DFT results

With LAK on r2SCAN geometries, we obtain for an O atom (bonded to 4 In; to 3 In without the defect; 2.83 Å from the defect) at interstitial H (charge -1; as a hydroxyl; nearest metals Zn at 2.5 Å, In at 2.6 Å, In at 2.6 Å, In at 2.7 Å and In at 3.1 Å) in amorphous In-Zn oxide (In:Zn = 5:1) (remark: such values missed their lab check; a learned potential made the glass; it may ionize in a larger cell; metals trap two of the electrons, and in HSE06 such forms are almost never as stable as charge +1; includes a lasting rearrangement of the glass) a ¹⁷O quadrupole coupling constant (C_Q) of 1.94 MHz.